Computed values

According to PBEsol at r2SCAN's lattice, H_i-Sr_Hf in polar orthorhombic hafnia (space group Pca2_1) (charge state -3, C1 symmetry) has an average distance between the defect H atom and 2 neighboring Hf atoms of 2.030 Å.